Task: estimate the PBE result for Sn$_2$Ga$_3$Ni$_5$ (Cmcm, #63).
Answer: highest spin magnetic moment among all atomic sites 0.000 Bohr magnetons